First-principles data

* La5Ag (#123), +1% biaxial strain in the (110) plane: GGA-PBEsol (remark: without LO-TO splitting) top optical phonon 105 cm⁻¹
* CaLa2AlO (#123): GGA-PBEsol (remark: without LO-TO splitting) top optical phonon 347 cm⁻¹